Si2CGe (P-4m2, tetragonal), uniaxially strained by -1% along [100] / GGA-PBEsol / D(E) averaged from about 0.2 eV below to about 0.2 eV above EF 0.189 states/eV per atom